First-principles data

| formula | space group | case | theory | cell volume per atom [Å³ per atom] |
|---|---|---|---|---|
| orthorhombic IrB2 | No. 59 | - | optPBE-vdW | 10 |
| rhombohedral Ni6Al | No. 148 | - | r²SCAN | 11 |
| tetragonal Mn3Rh | No. 115 | - | r²SCAN | 14 |
| hexagonal Ti3C2As | No. 194 | - | HSE06 | 12 |
| tetragonal MnFe5Ni2 | No. 123 | - | r²SCAN | 12 |
| rhombohedral Cd3Al2O6 | No. 160 | - | PBEsol | 12 |
| rhombohedral NaLiTa2O6 | No. 146 | R3 order with 23% unlike pairs | PBEsol | 12 |
| hexagonal Sc6ZnS2 | No. 189 | - | PBEsol | 18 |
| PbMn2F6 | P-31m | no spin | PBEsol | 13 |
| trigonal In3AsSb2 | No. 164 | - | PBEsol | 26 |
| orthorhombic V2TiReS8 | No. 38 | - | r²SCAN+D3(BJ) | 18 |
| orthorhombic Nb2NiPt | No. 25 | at 2 GPa | HSE03+SOC | 15 |
| tetragonal PtPd2Cu9 | No. 123 | -3% uniaxial strain along [100] | PBEsol | 12 |
| monoclinic CoNb2Si2 | No. 12 | - | PBEsol | 14 |
| tetragonal W3MoCu2Al10 | No. 123 | -1% biaxial strain in the (001) plane | PET-OMat-S (machine-learned potential) | 15 |
| orthorhombic Ti3TaC3 | No. 63 | - | HISS | 11 |